We ran r²SCAN+rVV10 on substitutional Nb (NbFe) in hcp Fe in P6₃/mmc (substituted fraction x = 1/36) (remark: doubtful: it includes the strain energy of another functional's geometry) and found that its ΔE_sub is -15.39 eV.

When ScCoFeGe₂(100) surface in I4̄m2 (film thickness 7.7 Å) is calculated with DFT-r2SCAN (remark: doubtful), the electron work function is 4.43 eV.

When La₂PtCuGe₄(010) surface in Amm2 (film thickness 10.9 Å) is calculated with DFT-HSE06, the calculated energy band gap is 0.00 eV.

When a neutral H interstitial in Ta2WMoP4 in P-6m2 (32-atom cell, from the pure elements) is calculated with OFR2 (remark: doubtful: it includes the strain energy of another functional's geometry), the energy of formation is 0.10 eV.

When neutral interstitial Li (Liᵢ) in ZrGeSiN₄ in I2₁2₁2₁ (calculated in a cell of 28 atoms) is calculated with DFT-r2SCAN, the maximum atomic displacement in the host lattice is 0.229 Å.

We ran HSE03+SOC on the (010) surface of NiSbAs in Pmn21 (9.8 Å film) (remark: doubtful: it includes the strain energy of another functional's geometry) and found that its E_surf is 1.01 J/m^2.

When Rh₅Ni(110) surface in P4/mmm (film thickness 5.7 Å) is calculated with vdW-DF2 (remark: doubtful), the density of states within about 0.2 eV of the Fermi energy is 1.739 states/eV per atom.

When CdZnS₂(110) surface in I4̄2d (film thickness 6.0 Å) is calculated with DFT-HSE06, the E_vac − E_CBM is 3.50 eV.

We ran DFT-r2SCAN on a substitutional Si impurity at the Ge site (SiGe) in PuGe₃ in Pm3̄m (8.33% Si-doped) (remark: not the ground state) and found that its density of states within about 0.4 eV of the Fermi energy is 0.899 states/eV per atom, its DOS spin polarization near EF is 46.19 %, its total spin moment ms of the cell is 19.91 μ_B and its highest spin magnetic moment among all atomic sites is 4.910 μ_B.

We ran DFT-HSE06 on a substitutional Ag impurity at the Zn site (AgZn) (next to 2 Pd and 10 Zn) in PdZn₈ in I4/mmm (substituted fraction x = 1/24) and found that its density of states within about 0.4 eV of the Fermi energy is 0.197 states/eV per atom.

When CdHg₃S₂Se₂ in Amm2 is calculated with PET-MAD-S 1.6 (machine-learned potential), the bulk modulus B0 is 50 GPa.

We ran DFT-r2SCAN on a substitutional In impurity at the Al site (InAl) (site 1 of 4) in AgAl₇ in R3̄m (substituted fraction x = 1/28) and found that its ΔE_sub is 0.84 eV.

When Te substituting for Sb in Al8PAs6Sb in Pmm2 (1 in 4) is calculated with DFT-r2SCAN, the a-axis lattice constant is 8.080 Å, the unit-cell parameter b is 8.086 Å, the unit-cell parameter c is 5.699 Å, the average distance from the dopant site to its 4 nearest neighbors is 2.688 Å and the ΔV_atom/V_atom is -0.217 %.

When Hf₂GeN(112̄0) surface in P6₃/mmc (film thickness 6.4 Å) is calculated with DFT-r2SCAN, the electron work function is 3.88 eV.

When a (100)-oriented film of CaLa₂Pd (thickness ≈ 11 Å, indices referred to the ordered cell) is calculated with HSE12s, the calculated energy band gap is 0.00 eV.

When the (110) surface of CrTiZrN3 in I4mm (4.3 Å film) is calculated with PET-OMat-S (machine-learned potential), the E_surf is 0.98 J/m^2.

We ran OFR2 on a neutral vacant O site (VO) in BaIrPtO₆ in P312 (pure-element reservoirs, 27-atom supercell) (remark: doubtful: it includes the strain energy of another functional's geometry) and found that its energy of formation is 2.43 eV.

When a neutral vacant Ru site (VRu) (next to 2 Al, 3 Ni, 3 Ru and 6 Ti) in Ti₂Ru₂NiAl in P3m1 (pure-element reservoirs, 36-atom supercell) is calculated with DFT-PBEsol, the energy of formation is 2.03 eV.

When a sheet of Al2S2Se in C2/m (4 layers) is calculated with r²SCAN+D3(BJ), the VBM depth below vacuum is 6.18 eV.

When Ba₄AuPSeS in Pm is calculated with DFT-HSE06, the average distance between Se and its 6 nearest neighbours is 3.308 Å.

We ran DFT-PBEsol on the (100) surface of Cd2SnO4 in C2/m (10.0 Å film) and found that its VBM depth below vacuum is 6.33 eV.

We ran SevenNet-l3i5 (machine-learned potential) on Sr₂TiO₃F₂ in P4/nmm and found that its bulk modulus B0 is 90 GPa.

We ran HSE12s on Ca₂Pd₃Sb in P6₃/mmc and found that its density of states within about 0.4 eV of the Fermi energy is 0.421 states/eV per atom.

We ran SevenNet-0 (machine-learned potential) on Hf₂N in Pnnm and found that its volume is 15.4 Å³/atom.